Computed values

α-Sn, at a pressure of 1 GPa by r2SCAN+rVV10 => density of states within about 0.2 eV of the Fermi energy 0.022 states/eV per atom
tetragonal InGaN2 (space group I-42d) by DFT-PBEsol => volume 13 Å³/atom